Simulation summary

Ga6AsN5 (space group P31m), +2.4% biaxial strain in the (0001) plane, other dimensions held / GFN1-xTB (tight binding) / elastic strain energy 10.24 meV atom⁻¹ / direction-averaged in-plane stress σ_ip (positive for tension) 4.537 GPa
LiMnO2 (space group Fddd), -2.25% biaxial strain in the (001) plane / RPBE / net spin moment 0.0 μB/atom
ScGaSnO5 (space group P2/m) / LAK / orientationally averaged effective hole mass (harmonic average) 5.438 m_e
SnO (space group Pnma) / HSE06 / calculated E_g 2.2 eV [experimental value: SnO (P4/nmm): band gap 0.7 eV]